With DFT (r2SCAN), we obtain for the 10 non-hydroxyl O atoms (those within 4 Å of the defect) at interstitial H (charge -1; as a hydroxyl; nearest metals Zn at 2.4 Å, Zn at 2.6 Å, In at 2.8 Å, In at 2.8 Å and In at 2.9 Å) in glassy InGaZnO4 (remark: not checked against measurements; a learned potential made the glass; it may ionize in a larger cell; metals trap two of the electrons, and in HSE06 such forms are almost never as stable as charge +1; without the cell's charged background, about 0.2 eV higher per unit of positive charge) a mean initial-state ΔEB(O 1s) relative to the same atoms with no defect of 0.00 eV.
Calculations on the 12 O atoms (those within 4 Å of the defect) at an O vacancy (charge 0; the missing O was bonded to 2 In and 2 Zn; nearest metals Zn at 1.7 Å, In at 2.2 Å, In at 2.6 Å, Zn at 3.0 Å and Ga at 3.1 Å) in amorphous phase of In-Ga-Zn-O with 1:1:2 cation stoichiometry with DFT (r2SCAN) (remark: not checked against measurements; a learned potential made the glass) yield a mean initial-state ΔEB(O 1s) relative to the same atoms with no defect of 0.03 eV.
Calculations on the 16 O atoms (those within 4 Å of the defect) at an O vacancy (charge +2; the missing O was bonded to 3 Ga; nearest metals Ga at 1.7 Å, Ga at 2.0 Å, Ga at 2.0 Å, Ga at 3.0 Å and Ga at 3.5 Å) in glassy Ga2O3 with DFT (r2SCAN) (remark: not checked against measurements; a learned potential made the glass; includes a lasting rearrangement of the glass; without the cell's charged background, about 0.2 eV higher per unit of positive charge) yield a mean initial-state ΔEB(O 1s) relative to the same atoms with no defect of 0.21 eV.
Calculations on the 11 O atoms (those within 4 Å of the defect) at interstitial H (charge -1; as H on metal; nearest metals Zn at 1.7 Å, Zn at 1.7 Å, Zn at 1.8 Å, Zn at 2.8 Å and In at 3.2 Å) in amorphous oxide of In and Zn in the atomic ratio 1:2 with DFT (r2SCAN) (remark: not checked against measurements; a learned potential made the glass; it may ionize in a larger cell; usually not the lowest form at this charge; without the cell's charged background, about 0.2 eV higher per unit of positive charge) yield a mean initial-state ΔEB(O 1s) relative to the same atoms with no defect of -0.22 eV.
With PBEsol on HSE06 geometries, we obtain for the model's 41 O atoms bonded to two Hf and two Zr in the orthorhombic Hf0.5Zr0.5O2 in a stack of interface model of orthorhombic Hf0.5Zr0.5O2(100) on a-Al2O3 (remark: atoms' shifts narrowly missed their lab check; one small model of the interface; the alloy is an ordered stand-in) a mean initial-state O 1s binding-energy shift (relative to the mean line inside the orthorhombic Hf0.5Zr0.5O2) of 0.18 eV, a lowest initial-state O 1s binding-energy shift (relative to the mean line inside the orthorhombic Hf0.5Zr0.5O2) of -0.16 eV and a highest initial-state O 1s binding-energy shift (relative to the mean line inside the orthorhombic Hf0.5Zr0.5O2) of 0.48 eV.
Calculations on the 11 O atoms (those within 4 Å of the defect) at an O vacancy holding one H (charge +1; as H on metal; the missing O was bonded to 2 Ga and 1 Zn; nearest metals Zn at 1.9 Å, Ga at 1.9 Å, Ga at 1.9 Å, Ga at 3.2 Å and Ga at 3.4 Å) in amorphous In-Ga-Zn oxide (In:Ga:Zn = 1:1:4) with DFT (r2SCAN) (remark: not checked against measurements; a learned potential made the glass; without the cell's charged background, about 0.2 eV higher per unit of positive charge) yield a mean initial-state ΔEB(O 1s) relative to the same atoms with no defect of 0.24 eV.
Calculations on the model's 35 O atoms bonded to four Hf in the amorphous HfO2 in a stack of sandwich of non-crystalline HfO2 between TiN(001) slabs (oxygen content raised by 5.2 atoms per nm²) with PBEsol on r²SCAN geometries (remark: atoms' shifts narrowly missed their lab check; one small model of the interface; the stack has a lower, rebuilt form; the shift's zero is unsure by a few tenths of an eV) yield a mean oxygen 1s core-level binding-energy shift (initial state) from the average over the amorphous HfO2 region 3 to 5.5 Å from the metal of 0.10 eV, a lowest initial-state O 1s chemical shift referenced to the mean peak position in amorphous HfO2 between 3 and 5.5 Å from the metal of -0.34 eV and a maximum O 1s initial-state CLS with respect to the average line position 3–5.5 Å from the metal in a-HfO2 of 0.57 eV.
With DFT (r2SCAN), we obtain for the 13 O atoms (those within 4 Å of the defect) at an O vacancy holding one H (charge -1; as H on metal; the missing O was bonded to 2 In and 2 Ga; nearest metals Ga at 1.8 Å, Ga at 2.2 Å, In at 2.3 Å, In at 2.3 Å and Ga at 3.4 Å) in amorphous phase of In-Ga-Zn-O with 4:1:1 cation stoichiometry (remark: not checked against measurements; a learned potential made the glass; the structure isn't a minimum in HSE06; it may ionize in a larger cell; metals trap two of the electrons, and in HSE06 such forms are almost never as stable as charge +1; without the cell's charged background, about 0.2 eV higher per unit of positive charge) a mean initial-state ΔEB(O 1s) relative to the same atoms with no defect of -0.06 eV.
Calculations on the 12 O atoms (those within 4 Å of the defect) at an O vacancy (charge 0; the missing O was bonded to 2 In and 2 Zn; nearest metals In at 1.4 Å, Zn at 2.1 Å, In at 2.7 Å, Zn at 3.2 Å and Zn at 3.3 Å) in amorphous oxide of In and Zn in the atomic ratio 1:3 with DFT (r2SCAN) (remark: not checked against measurements; a learned potential made the glass; includes a lasting rearrangement of the glass) yield a mean initial-state ΔEB(O 1s) relative to the same atoms with no defect of 0.10 eV.
Calculations on the 9 O atoms (those within 4 Å of the defect) at interstitial H (charge -1; as H on metal; nearest metals Ga at 1.5 Å, Zn at 2.5 Å, In at 2.5 Å, Ga at 3.0 Å and Zn at 3.4 Å) in amorphous phase of In-Ga-Zn-O with 1:3:2 cation stoichiometry with DFT (r2SCAN) (remark: not checked against measurements; a learned potential made the glass; usually not the lowest form at this charge; without the cell's charged background, about 0.2 eV higher per unit of positive charge) yield a mean initial-state ΔEB(O 1s) relative to the same atoms with no defect of -0.26 eV.
With DFT (r2SCAN), we obtain for the 11 non-hydroxyl O atoms (those within 4 Å of the defect) at interstitial H (charge +1; as a hydroxyl; nearest metals In at 2.5 Å, In at 2.5 Å, In at 3.0 Å, In at 3.0 Å and In at 3.0 Å) in amorphous phase of In-Ga-Zn-O with 5:1:3 cation stoichiometry (remark: not checked against measurements; a learned potential made the glass; without the cell's charged background, about 0.2 eV higher per unit of positive charge) a mean initial-state ΔEB(O 1s) relative to the same atoms with no defect of 0.04 eV.